DFT results

Within r²SCAN+D3(BJ)-ATM, Au1 F4 Rh1 in Cmmm is found to have an average electron effective mass of 0.73 m0.

Within DFT-r2SCAN, O7 Pb2 Sb2 in C2/m (remark: doubtful) is found to have an average electron effective mass of 0.54 m0.

Within DFT-r2SCAN, Au1 I1 K2 in Fm-3m is found to have an average electron effective mass of 0.43 m0.

Ag2 Br2 Cl4 Hf1 in C2/m was studied in rVV10, where its average electron effective mass equals 0.65 m0.